{"compound": "low-density amorphous InGaZnO4 (5.24 g/cm³)", "system": "O atom (bonded to 1 In and 2 Ga; 2.70 Å from the defect) at an O vacancy holding one H (charge +1; as H on metal; the missing O was bonded to 2 Ga and 1 Zn; nearest metals Ga at 1.9 Å, Zn at 2.7 Å, Ga at 3.1 Å, Zn at 3.2 Å and Ga at 3.3 Å)", "method": "DFT (r2SCAN)", "remark": "such values missed their lab check; a learned potential made the glass", "nuclear quadrupole coupling constant C_Q of ¹⁷O [MHz]": 5.81, "quadrupolar asymmetry parameter ηQ": 0.18}